trigonal Ta$_2$GeSeTe in P3m1, #156 / vdW-DF-cx / density of states within about 0.2 eV of the Fermi level: 0.325 states/eV per atom
Co5Ni3Pt2 in Amm2, +2.25% shear strain between [010] and [001] / DFT-HSE06 / density of states within about 0.2 eV of the Fermi level: 0.298 states/eV per atom / spin polarisation near the Fermi level: -27.84 % / largest spin moment on one atom: 2.260 μB